Relaxed structures from a DFT study of these cases:
- a C vacancy with 3 N in place of 3 Si beside it near the interface of SiO2 on the polar faces of 4H-SiC
- a C vacancy near the interface of SiO2 on the polar faces of 4H-SiC

They can include metastable forms and reference structures, such as a clean host or a free molecule. Learned potentials proposed many of the starting structures, and made any amorphous part.

A periodic cell (C90H8N3O63Si117, charge +5), relaxed in r2SCAN:
281
Lattice="11.0972 0 0 -0.4268 11.089 0 -0.8096 0.6209 25.9901" pbc="T T T"
C 4.05 4.659 0.503
C 4.918 1.656 0.646
C 3.158 7.653 0.624
C 7.946 1.066 0.735
C 0.959 5.328 0.726
C 6.145 6.89 0.703
C 8.265 9.052 0.706
C 10.837 0.138 0.763
C 1.871 2.408 0.762
C 9.996 3.075 0.787
C 7.019 3.916 0.784
C 9.172 6.094 0.816
C 0.17 8.315 0.81
C 5.289 9.841 0.789
C 2.302 10.586 0.757
Si 2.744 5.88 1.145
Si 3.614 2.924 1.208
Si 7.021 10.346 1.247
Si 6.579 2.2 1.33
Si 5.724 5.159 1.276
Si 7.84 7.348 1.34
Si 4.863 8.108 1.317
Si 1.884 8.845 1.325
Si 4.016 11.068 1.343
Si 1.443 0.686 1.362
Si 0.588 3.605 1.366
Si 8.726 4.344 1.376
Si -0.237 6.611 1.427
Si 9.968 9.527 1.364
Si 9.621 1.389 1.481
C 2.74 5.872 3.136
C 6.579 2.177 3.244
C 3.605 2.926 3.168
C 5.716 5.142 3.203
C 7.861 7.346 3.245
C 4.865 8.099 3.228
C 1.889 8.832 3.24
C 7.019 10.337 3.197
C 4.016 11.062 3.249
C 1.452 0.696 3.268
C 9.586 1.413 3.338
C 0.604 3.635 3.271
C 8.722 4.385 3.271
C -0.234 6.596 3.299
C 9.985 9.55 3.27
Si 6.156 0.451 3.831
Si 3.166 1.208 3.826
Si 5.296 3.42 3.811
Si 2.324 4.157 3.792
Si 7.426 5.622 3.842
Si 4.438 6.369 3.813
Si 1.483 7.098 3.836
Si 6.579 8.599 3.822
Si 3.589 9.33 3.841
Si 0.193 1.922 3.906
Si 8.287 2.661 3.865
Si 10.431 4.869 3.881
Si 9.569 7.83 3.875
Si 0.603 10.054 3.866
Si 8.708 10.776 3.886
C 2.323 4.161 5.745
C 6.146 0.441 5.766
C 3.163 1.208 5.779
C 0.18 1.923 5.813
C 8.287 2.661 5.777
C 5.301 3.416 5.751
C 10.429 4.87 5.793
C 7.433 5.623 5.764
C 4.449 6.372 5.76
C 1.479 7.1 5.759
C 9.573 7.834 5.78
C 6.576 8.598 5.757
C 3.586 9.324 5.776
C 0.605 10.061 5.794
C 8.7 10.783 5.801
Si 6.58 2.169 6.303
Si 3.595 2.942 6.317
Si 4.007 11.043 6.323
Si 1.456 0.698 6.391
Si 9.556 1.42 6.38
Si 0.625 3.65 6.369
Si 8.713 4.389 6.371
Si 5.731 5.142 6.361
Si 2.75 5.881 6.37
Si -0.231 6.604 6.359
Si 7.857 7.358 6.352
Si 4.878 8.101 6.362
Si 1.881 8.821 6.378
Si 9.99 9.556 6.387
Si 6.994 10.306 6.39
C 1.456 0.71 8.341
C 9.541 1.423 8.284
C 6.566 2.148 8.252
C 3.61 2.951 8.343
C 0.649 3.645 8.298
C 8.713 4.37 8.288
C 5.738 5.131 8.295
C 2.75 5.874 8.295
C -0.23 6.599 8.259
C 7.853 7.368 8.252
C 4.874 8.112 8.314
C 1.882 8.822 8.297
C 9.988 9.565 8.297
C 6.979 10.327 8.356
C 3.974 11.043 8.365
Si 4.868 1.685 8.588
Si 9.145 6.139 8.828
Si 7.842 0.975 8.949
Si 1.921 2.429 8.894
Si 10.033 3.128 8.854
Si 6.986 3.844 8.869
Si 4.041 4.693 8.935
Si 1.042 5.378 8.899
Si 6.17 6.869 8.886
Si 3.168 7.6 8.909
Si 0.166 8.316 8.897
Si 8.277 9.078 8.903
Si 5.273 9.832 8.909
Si 2.251 10.527 8.941
Si 10.387 11.294 8.902
C 10.081 3.112 10.73
N 4.074 4.835 10.723
C 9.138 6.139 10.689
N 2.087 10.46 10.718
C 6.974 3.67 10.773
C 1.073 5.355 10.823
C 6.175 6.838 10.789
C 3.173 7.619 10.832
C 0.156 8.298 10.805
C 8.247 9.111 10.812
C -0.725 11.309 10.803
C 7.783 1.133 10.924
C 2.046 2.414 10.961
C 5.204 9.906 10.993
Si 8.73 4.366 11.114
Si 5.735 5.056 11.333
Si 1.422 0.556 11.395
Si 2.786 5.857 11.417
Si -0.277 6.57 11.41
Si 7.871 7.328 11.414
Si 1.851 8.82 11.397
Si 9.988 9.555 11.418
Si 9.582 1.48 11.505
N 6.838 2.233 11.499
Si 0.55 3.71 11.511
Si 4.868 7.976 11.527
Si 7.07 10.401 11.51
C 2.98 2.694 11.89
C 4.47 10.536 11.923
C 8.74 4.355 12.834
C 6.675 2.199 13.048
C 3.513 2.8 13.134
C 1.462 0.598 13.21
C 5.774 5.067 13.179
C 4.113 10.921 13.166
C 2.794 5.836 13.329
C -0.294 6.531 13.315
C 7.885 7.267 13.302
C 1.877 8.799 13.275
C 10.007 9.547 13.279
C 0.53 3.63 13.41
C 4.931 8.01 13.436
C 7.06 10.283 13.356
C 9.601 1.46 13.467
Si 5.36 3.38 13.724
Si 3.134 1 13.831
Si 7.61 5.434 13.796
Si 6.31 0.502 13.879
Si 8.378 2.902 13.892
Si 10.153 4.815 13.898
Si 4.557 6.24 13.938
Si 1.405 7.067 13.896
Si 9.582 7.809 13.882
Si 0.592 10.002 13.918
Si 0.251 1.863 14.019
Si 6.685 8.517 14.021
Si 8.768 10.781 13.985
Si 2.113 4.287 14.069
Si 3.529 9.04 14.082
C 8.656 4.411 15.17
H 1.317 7.139 15.346
O 6.049 0.654 15.442
O 3.072 0.882 15.441
O 5.351 3.465 15.352
O 4.837 6.044 15.525
O 9.55 7.947 15.497
O 0.679 10.208 15.536
O 0.616 1.695 15.608
O 7.017 8.58 15.626
O 8.76 10.527 15.592
O 1.942 4.477 15.655
O 3.311 8.892 15.665
Si 1.612 0.527 16.22
Si 8.524 9.02 16.19
H 8.618 4.434 16.256
Si 5.173 4.714 16.43
Si 6.264 0.792 17.087
Si 2.409 5.075 17.136
O 2.498 6.683 17.062
O 7.584 1.709 17.226
Si 3.085 8.191 17.176
O 3.861 4.401 17.298
O 6.317 5.006 17.504
O 4.962 1.542 17.69
O 8.848 8.989 17.728
O 6.035 10.382 17.669
O 4.563 8.154 17.767
O 1.357 11.484 17.799
O 10.078 1.474 17.971
O 2.051 9.042 18.054
O 1.516 4.544 18.346
Si 8.658 2.122 18.386
O 8.798 3.748 18.448
H -0.283 1.727 18.541
O 9.01 6.471 18.627
Si 5.629 9.07 18.571
Si 8.454 7.967 18.934
O 6.838 8.066 18.924
Si 1.505 10.288 18.958
Si 4.57 2.203 19.146
Si 5.927 4.988 19.149
O 2.995 2.561 19.261
Si 8.762 5.061 19.417
O 5.46 3.486 19.459
H 4.895 5.972 19.454
O 0.061 10.074 19.62
Si 1.899 3.662 19.689
O 8.084 1.485 19.761
O 4.955 9.573 19.922
O 7.265 5.231 20.008
O 4.991 1.117 20.239
O 0.52 2.943 20.169
O 2.558 10.585 20.152
O 9.091 8.551 20.274
O 9.832 4.85 20.594
Si 4.109 10.724 20.658
Si -1 9.703 20.807
O 2.433 4.626 20.887
O 9.215 10.985 21.244
Si 8.626 1.165 21.26
Si -0.521 3.582 21.286
O 9.505 2.463 21.697
O 1.048 6.695 21.747
O -0.197 9.054 22.05
O 7.332 0.928 22.21
Si 1.64 5.246 22.179
O 4.545 10.629 22.206
O 0.406 4.199 22.476
Si 0.203 7.657 22.744
Si 5.611 11.514 23.071
O 9.967 6.829 23.199
O 2.517 5.505 23.513
O 5.179 1.552 23.813
O 1.146 7.938 24.038
O 8.814 4.5 24.107
O 4.144 3.723 24.238
O 9.74 2.062 24.314
O 5.074 6.018 24.318
O 3.936 8.22 24.271
O 6.682 8.262 24.284
O 2.385 10.155 24.337
O 8.703 10.396 24.334
O 6.149 10.674 24.332
O -0.016 11.265 24.331
O 2.591 1.633 24.378
Si 9.582 5.915 24.465
Si 3.68 5.194 24.594
Si 4.063 2.222 24.734
Si 2.437 8.595 24.748
Si 5.316 7.542 24.809
Si 7.313 9.688 24.83
Si 1.484 11.354 24.89
Si 9.616 11.655 24.873
Si 8.775 3.155 25.034
O 7.419 2.174 25.333
O -0.105 5.683 25.293
O 8.556 6.809 25.365
H 0.977 3.039 25.655
H 6.239 4.526 25.678
H -0.662 8.886 25.704
H 4.444 10.471 25.685

A periodic cell (C90H8N3O63Si117, charge +6, net moment 1 μB), relaxed in r2SCAN:
281
Lattice="11.0972 0 0 -0.4268 11.089 0 -0.8096 0.6209 25.9901" pbc="T T T"
C 4.041 4.658 0.503
C 4.917 1.655 0.645
C 3.163 7.654 0.618
C 7.948 1.063 0.725
C 0.938 5.305 0.698
C 6.16 6.883 0.699
C 8.275 9.052 0.699
C 10.842 0.136 0.755
C 1.872 2.408 0.757
C 9.993 3.062 0.775
C 7.011 3.909 0.776
C 9.191 6.064 0.772
C 0.181 8.317 0.802
C 5.293 9.84 0.783
C 2.307 10.589 0.751
Si 3.613 2.923 1.216
Si 2.753 5.899 1.162
Si 6.572 2.193 1.335
Si 5.721 5.159 1.285
Si 4.869 8.114 1.323
Si 1.896 8.857 1.331
Si 7.019 10.348 1.252
Si 4.017 11.07 1.347
Si 1.445 0.685 1.365
Si 0.575 3.585 1.377
Si 8.72 4.32 1.376
Si 7.837 7.374 1.355
Si 9.971 9.536 1.371
Si 9.619 1.379 1.484
Si -0.227 6.647 1.452
C 2.736 5.873 3.132
C 6.581 2.175 3.241
C 3.605 2.925 3.168
C 5.716 5.14 3.202
C 7.869 7.344 3.241
C 4.867 8.098 3.225
C 1.892 8.834 3.238
C 7.022 10.335 3.194
C 4.019 11.061 3.248
C 1.454 0.697 3.266
C 9.588 1.412 3.334
C 0.602 3.635 3.267
C 8.723 4.384 3.261
C -0.236 6.597 3.296
C 9.989 9.55 3.268
Si 6.156 0.45 3.839
Si 3.168 1.207 3.834
Si 5.296 3.417 3.819
Si 2.326 4.154 3.799
Si 7.426 5.619 3.848
Si 4.44 6.369 3.821
Si 1.489 7.105 3.847
Si 6.579 8.602 3.83
Si 3.593 9.332 3.85
Si 0.194 1.919 3.913
Si 8.287 2.658 3.87
Si 10.429 4.865 3.886
Si 9.569 7.839 3.888
Si 0.607 10.058 3.874
Si 8.709 10.777 3.893
C 5.302 3.415 5.75
C 2.324 4.161 5.742
C 6.147 0.441 5.766
C 3.165 1.208 5.779
C 0.182 1.923 5.812
C 8.288 2.662 5.774
C 10.43 4.871 5.788
C 7.435 5.623 5.76
C 4.449 6.372 5.757
C 1.479 7.101 5.757
C 9.574 7.835 5.78
C 6.578 8.597 5.755
C 3.588 9.324 5.776
C 0.606 10.062 5.793
C 8.701 10.783 5.799
Si 6.581 2.168 6.311
Si 3.596 2.941 6.326
Si 4.008 11.043 6.335
Si 1.458 0.7 6.399
Si 9.557 1.421 6.386
Si 0.626 3.65 6.376
Si 8.713 4.388 6.376
Si 5.732 5.141 6.366
Si 2.751 5.88 6.376
Si -0.231 6.603 6.366
Si 7.858 7.357 6.359
Si 4.878 8.101 6.371
Si 1.883 8.822 6.385
Si 9.992 9.558 6.395
Si 6.996 10.307 6.399
C 1.457 0.712 8.339
C 9.542 1.424 8.283
C 6.567 2.148 8.252
C 3.611 2.951 8.341
C 0.65 3.645 8.296
C 8.714 4.37 8.285
C 5.739 5.132 8.292
C 2.751 5.875 8.293
C -0.229 6.599 8.258
C 7.854 7.368 8.252
C 4.875 8.112 8.313
C 1.883 8.821 8.296
C 9.989 9.566 8.297
C 6.979 10.327 8.355
C 3.975 11.043 8.364
Si 4.869 1.686 8.595
Si 9.146 6.139 8.832
Si 1.923 2.43 8.905
Si 10.034 3.128 8.858
Si 6.988 3.845 8.873
Si 4.042 4.694 8.938
Si 1.043 5.378 8.904
Si 6.171 6.869 8.89
Si 3.17 7.6 8.914
Si 0.167 8.317 8.902
Si 8.278 9.078 8.908
Si 5.274 9.833 8.92
Si 2.251 10.527 8.945
Si 10.389 11.294 8.907
Si 7.844 0.974 8.953
C 10.08 3.112 10.73
N 4.075 4.837 10.722
C 9.139 6.139 10.69
N 2.086 10.46 10.717
C 6.975 3.671 10.773
C 1.074 5.355 10.823
C 6.176 6.838 10.789
C 3.174 7.619 10.832
C 0.156 8.297 10.806
C 8.248 9.111 10.812
C -0.726 11.309 10.803
C 7.784 1.133 10.923
C 2.043 2.415 10.956
C 5.206 9.904 10.988
Si 8.731 4.366 11.118
Si 5.736 5.056 11.337
Si 1.422 0.557 11.397
Si 2.786 5.857 11.42
Si -0.277 6.57 11.415
Si 7.872 7.328 11.418
Si 1.852 8.82 11.4
Si 9.989 9.555 11.421
Si 9.582 1.481 11.508
N 6.836 2.233 11.496
Si 0.552 3.708 11.512
Si 4.87 7.976 11.53
Si 7.071 10.4 11.513
C 2.984 2.691 11.886
C 4.47 10.538 11.919
C 8.739 4.356 12.836
C 6.675 2.199 13.046
C 3.52 2.794 13.123
C 1.462 0.598 13.21
C 5.773 5.067 13.18
C 4.115 10.922 13.158
C 2.794 5.837 13.331
C -0.294 6.531 13.317
C 7.885 7.267 13.304
C 1.877 8.8 13.276
C 10.007 9.547 13.28
C 0.529 3.631 13.41
C 4.932 8.009 13.437
C 7.06 10.282 13.357
C 9.601 1.461 13.466
Si 5.361 3.379 13.725
Si 3.135 0.999 13.828
Si 7.61 5.434 13.8
Si 6.312 0.503 13.878
Si 8.378 2.902 13.894
Si 10.152 4.816 13.902
Si 4.557 6.24 13.941
Si 1.403 7.069 13.899
Si 9.582 7.81 13.886
Si 0.591 10.003 13.92
Si 0.251 1.864 14.02
Si 6.686 8.517 14.024
Si 8.768 10.782 13.987
Si 2.104 4.295 14.075
Si 3.528 9.035 14.085
C 8.655 4.41 15.173
H 1.316 7.141 15.35
O 6.045 0.654 15.439
O 3.074 0.884 15.438
O 5.347 3.462 15.352
O 4.835 6.042 15.528
O 9.551 7.949 15.499
O 0.68 10.211 15.537
O 0.618 1.698 15.608
O 7.018 8.582 15.628
O 8.76 10.53 15.593
O 1.932 4.481 15.66
O 3.311 8.889 15.666
Si 1.615 0.53 16.218
Si 8.525 9.024 16.192
H 8.617 4.433 16.259
Si 5.17 4.71 16.431
Si 6.261 0.793 17.085
Si 2.405 5.076 17.142
O 2.495 6.683 17.066
O 7.58 1.712 17.222
Si 3.082 8.191 17.178
O 3.856 4.397 17.298
O 6.314 5 17.505
O 4.96 1.544 17.691
O 8.85 8.994 17.73
O 6.032 10.384 17.669
O 4.559 8.156 17.773
O 1.359 11.491 17.797
O 10.072 1.466 17.966
O 2.043 9.043 18.05
Si 8.656 2.123 18.379
O 8.803 3.748 18.445
O 1.515 4.545 18.355
H -0.283 1.715 18.531
O 9.012 6.474 18.625
Si 5.629 9.07 18.569
Si 8.454 7.97 18.931
O 6.838 8.067 18.922
Si 1.504 10.291 18.951
Si 4.57 2.204 19.146
Si 5.925 4.989 19.149
O 2.993 2.556 19.267
Si 8.76 5.063 19.41
O 5.454 3.489 19.467
H 4.895 5.976 19.454
O 0.058 10.084 19.616
Si 1.898 3.657 19.69
O 8.08 1.492 19.759
O 4.962 9.573 19.926
O 7.265 5.23 20.006
O 2.556 10.583 20.148
O 4.992 1.118 20.24
O 0.52 2.942 20.179
O 9.091 8.554 20.275
O 9.827 4.854 20.594
Si 4.107 10.723 20.649
Si 10.092 9.713 20.795
O 2.432 4.616 20.897
O 9.211 10.99 21.247
Si 8.622 1.171 21.253
Si -0.529 3.585 21.281
O 9.497 2.469 21.704
O 1.056 6.699 21.744
O -0.198 9.067 22.045
O 7.331 0.931 22.215
Si 1.634 5.243 22.174
O 4.533 10.631 22.204
O 0.387 4.213 22.483
Si 0.21 7.672 22.722
Si 5.607 11.508 23.058
O 9.966 6.838 23.18
O 2.498 5.5 23.525
O 5.185 1.539 23.829
O 1.146 7.946 24.031
O 8.805 4.496 24.103
O 4.152 3.723 24.241
O 9.741 2.055 24.309
O 5.072 6.014 24.317
O 3.947 8.225 24.271
O 6.709 8.237 24.297
O 2.397 10.16 24.337
O 8.709 10.387 24.332
O 6.144 10.65 24.315
O -0.011 11.258 24.327
O 2.588 1.64 24.377
Si 9.574 5.905 24.413
Si 3.675 5.191 24.585
Si 4.064 2.22 24.729
Si 2.442 8.598 24.734
Si 5.322 7.537 24.801
Si 7.316 9.685 24.817
Si 1.489 11.356 24.881
Si 9.622 11.647 24.862
Si 8.77 3.139 25.024
O 7.414 2.164 25.328
O -0.13 5.76 25.302
O 8.581 6.808 25.374
H 0.978 3.04 25.651
H 6.229 4.515 25.67
H -0.651 8.884 25.696
H 4.449 10.471 25.679

A periodic cell (C90H8N3O63Si117, charge +5), relaxed in r2SCAN:
281
Lattice="11.0972 0 0 -0.4268 11.089 0 -0.8096 0.6209 25.9901" pbc="T T T"
C 4.057 4.655 0.507
C 3.168 7.65 0.626
C 7.959 1.062 0.739
C 4.929 1.653 0.651
C 0.966 5.321 0.729
C 6.157 6.886 0.704
C 8.276 9.05 0.705
C 10.848 0.136 0.765
C 1.882 2.405 0.769
C 10.008 3.07 0.792
C 7.03 3.912 0.785
C 9.186 6.088 0.816
C 0.182 8.312 0.816
C 5.301 9.838 0.791
C 2.313 10.585 0.762
Si 3.625 2.922 1.215
Si 2.754 5.88 1.154
Si 6.589 2.197 1.336
Si 5.733 5.156 1.28
Si 7.849 7.35 1.346
Si 4.874 8.107 1.321
Si 1.896 8.845 1.332
Si 7.032 10.343 1.254
Si 4.027 11.066 1.349
Si 1.453 0.683 1.369
Si 0.597 3.598 1.379
Si 8.736 4.338 1.383
Si -0.225 6.614 1.44
Si 9.979 9.526 1.37
Si 9.633 1.385 1.491
C 2.75 5.871 3.141
C 6.595 2.176 3.247
C 3.618 2.924 3.173
C 5.729 5.139 3.205
C 7.875 7.344 3.248
C 4.877 8.096 3.23
C 1.902 8.831 3.246
C 7.033 10.334 3.199
C 1.466 0.693 3.275
C 9.603 1.41 3.348
C 0.616 3.63 3.282
C 8.737 4.383 3.276
C -0.22 6.594 3.308
C 9.999 9.548 3.276
C 4.031 11.06 3.254
Si 6.172 0.449 3.835
Si 3.179 1.206 3.833
Si 5.31 3.418 3.817
Si 2.338 4.154 3.803
Si 7.439 5.62 3.849
Si 4.451 6.366 3.818
Si 1.498 7.1 3.848
Si 6.591 8.598 3.829
Si 3.604 9.328 3.847
Si 0.21 1.916 3.922
Si 8.304 2.659 3.874
Si 10.445 4.867 3.893
Si 9.581 7.83 3.884
Si 0.617 10.052 3.876
Si 8.721 10.773 3.896
C 6.167 0.442 5.761
C 3.181 1.207 5.781
C 0.202 1.914 5.836
C 8.308 2.66 5.784
C 5.316 3.414 5.753
C 2.337 4.159 5.753
C 10.448 4.869 5.803
C 7.448 5.622 5.767
C 4.461 6.369 5.758
C 1.495 7.105 5.774
C 9.587 7.833 5.786
C 6.588 8.595 5.759
C 3.603 9.325 5.778
C 0.621 10.06 5.808
C 8.713 10.779 5.808
Si 6.598 2.169 6.306
Si 3.611 2.94 6.326
Si 4.032 11.046 6.319
Si 1.485 0.691 6.408
Si 9.573 1.413 6.395
Si 0.643 3.647 6.386
Si 8.729 4.389 6.38
Si 5.744 5.141 6.365
Si 2.766 5.878 6.379
Si -0.216 6.606 6.371
Si 7.868 7.358 6.359
Si 4.889 8.095 6.371
Si 1.903 8.828 6.39
Si 10.002 9.555 6.399
Si 7.005 10.303 6.404
C 6.591 2.154 8.248
C 9.564 1.415 8.299
C 0.665 3.639 8.311
C 8.732 4.375 8.293
C 5.75 5.132 8.294
C 2.76 5.869 8.301
C -0.211 6.608 8.27
C 7.865 7.37 8.253
C 4.879 8.103 8.3
C 1.91 8.836 8.336
C 10.002 9.566 8.306
C 4.021 11.056 8.322
C 1.501 0.697 8.398
C 3.627 2.95 8.35
C 6.982 10.323 8.355
Si 4.897 1.695 8.592
Si 9.158 6.148 8.835
Si 1.945 2.437 8.931
Si 10.045 3.125 8.866
Si 7.002 3.851 8.869
Si 4.055 4.691 8.942
Si 1.053 5.376 8.913
Si 6.177 6.873 8.887
Si 3.188 7.586 8.923
Si 0.181 8.329 8.908
Si 8.278 9.084 8.913
Si 2.355 10.537 8.922
Si -0.681 11.285 8.919
Si 7.852 0.966 8.953
Si 5.269 9.818 8.954
C 10.074 3.106 10.738
N 4.076 4.822 10.728
C 9.149 6.158 10.693
C 6.975 3.68 10.767
C 1.072 5.351 10.833
C 6.17 6.848 10.784
C 3.176 7.584 10.844
C 0.178 8.34 10.812
C 8.219 9.136 10.814
C -0.648 11.293 10.814
C 7.766 1.127 10.918
C 5.072 9.929 10.927
N 2.498 10.501 10.92
C 2.053 2.419 10.981
Si 8.733 4.376 11.115
Si 5.735 5.07 11.336
Si 2.788 5.837 11.434
Si -0.268 6.578 11.425
Si 7.862 7.345 11.413
Si 9.967 9.567 11.432
Si 1.48 0.611 11.465
Si 9.586 1.468 11.515
N 6.857 2.255 11.486
Si 0.541 3.705 11.525
Si 4.871 8.03 11.513
Si 1.878 8.74 11.469
Si 6.923 10.385 11.489
C 3.92 10.564 11.635
C 2.99 2.722 11.925
C 8.717 4.355 12.832
C 6.63 2.188 13.013
C 3.986 10.924 13.084
C 3.485 2.833 13.173
C 5.756 5.079 13.178
C 1.426 0.616 13.256
C 2.776 5.837 13.341
C -0.312 6.534 13.323
C 7.864 7.272 13.299
C 1.846 8.787 13.31
C 9.971 9.555 13.285
C 6.995 10.278 13.339
C 0.509 3.631 13.423
C 4.906 8.034 13.423
C 9.565 1.46 13.464
Si 5.346 3.389 13.728
Si 6.153 0.448 13.787
Si 7.589 5.442 13.793
Si 3.112 0.984 13.866
Si 8.336 2.896 13.88
Si 10.129 4.814 13.903
Si 4.539 6.266 13.931
Si 1.386 7.059 13.923
Si 9.556 7.813 13.883
Si 0.553 10.006 13.936
Si 0.207 1.869 14.04
Si 6.651 8.525 14.011
Si 8.697 10.784 13.971
Si 2.104 4.279 14.079
Si 3.522 9.114 14.061
C 8.626 4.409 15.166
O 5.955 0.65 15.375
O 5.361 3.485 15.356
H 1.284 7.127 15.371
O 3.026 0.906 15.48
O 4.828 6.068 15.517
O 9.53 7.954 15.496
O 0.562 1.7 15.629
O 6.993 8.568 15.617
O 0.643 10.214 15.553
O 8.709 10.53 15.579
O 1.921 4.479 15.663
O 3.308 8.927 15.652
Si 1.568 0.538 16.238
Si 8.492 9.024 16.182
H 8.584 4.429 16.251
Si 5.168 4.741 16.422
Si 6.212 0.782 17.014
O 2.485 6.7 17.046
Si 2.4 5.094 17.132
Si 3.072 8.212 17.149
O 7.532 1.703 17.185
O 3.855 4.422 17.289
O 6.305 5.045 17.5
O 6.007 10.377 17.608
O 4.924 1.52 17.667
O 8.83 8.993 17.719
O 4.541 8.154 17.762
O 1.308 11.497 17.818
O 10.024 1.464 17.939
O 2.037 9.058 18.034
Si 8.602 2.11 18.353
O 8.751 3.736 18.434
O 1.513 4.57 18.351
H -0.333 1.72 18.503
Si 5.614 9.08 18.538
O 8.983 6.464 18.608
Si 8.434 7.964 18.918
O 6.819 8.074 18.905
Si 1.488 10.288 18.954
Si 4.556 2.201 19.117
Si 5.909 4.993 19.14
O 2.985 2.572 19.238
O 5.461 3.478 19.414
Si 8.734 5.054 19.398
H 4.868 5.961 19.467
O 0.049 10.054 19.622
O 8.051 1.47 19.738
Si 1.891 3.667 19.677
O 4.96 9.604 19.892
O 7.245 5.233 20.006
O 2.546 10.581 20.146
O 4.965 1.135 20.235
O 0.512 2.946 20.152
O 9.076 8.534 20.264
O 9.813 4.842 20.57
Si 4.099 10.734 20.64
Si 10.077 9.688 20.798
O 2.427 4.614 20.891
Si 8.609 1.158 21.233
O 9.193 10.973 21.227
Si -0.537 3.578 21.262
O 9.492 2.454 21.672
O 1.052 6.691 21.751
O -0.218 9.047 22.05
O 7.323 0.927 22.2
Si 1.63 5.234 22.176
O 4.537 10.63 22.19
O 0.383 4.198 22.462
Si 0.204 7.657 22.74
Si 5.607 11.504 23.057
O 9.973 6.823 23.203
O 2.503 5.481 23.52
O 5.183 1.537 23.821
O 1.152 7.943 24.034
O 8.818 4.497 24.117
O 4.161 3.719 24.245
O 9.75 2.059 24.313
O 5.071 6.016 24.316
O 3.945 8.222 24.274
O 6.696 8.25 24.292
O 2.397 10.157 24.343
O 8.71 10.394 24.337
O 6.152 10.658 24.315
O -0.007 11.26 24.336
O 2.595 1.637 24.387
Si 9.59 5.909 24.465
Si 3.68 5.187 24.592
Si 4.072 2.217 24.737
Si 2.444 8.595 24.747
Si 5.322 7.537 24.809
Si 7.319 9.684 24.826
Si 1.493 11.353 24.894
Si 9.625 11.651 24.873
Si 8.786 3.148 25.038
O 7.431 2.165 25.339
O -0.099 5.69 25.303
O 8.574 6.81 25.375
H 0.986 3.037 25.663
H 6.251 4.522 25.679
H -0.649 8.881 25.709
H 4.458 10.47 25.687
